Calculated properties

crystal, symmetry, system, method, remark, result
HfGe2BiO8, -, "film, in (100) orientation,, about 10 Å thick, with Se for the outermost O", vdW-DF2, doubtful, electronic density of states near the Fermi level (within about 0.2 eV) 0.143 states/eV per atom
SrRh2As2, P2_1/c, -, N12, -, electronic density of states near the Fermi level (within about 0.4 eV) 0.460 states/eV per atom
WPd12, Im-3, "(001) surface, 3.7 Å film", r2SCAN, -, vacuum work function 4.6 eV
Au2Ag2SnBi(100) slab, I4mm, 4.1 Å film, PBEsol, -, vacuum work function 3.8 eV
Rb2CuAuIBr5, Fmm2, -, HSE06, -, E_form -1.0 eV per atom
Cu3Au-type TiIr3, -, "copper replacing iridium (Cu(Ir)), 1 in 24", r2SCAN, -, ΔE_sub 0.8 eV
HgZn4STe4, Imm2, -, r²SCAN+D3(BJ), -, hole effective mass mh* harmonically averaged over directions 0.206 m_e
CaMg2AsP, Cmmm, -, WC, doubtful, me* 0.30 m_e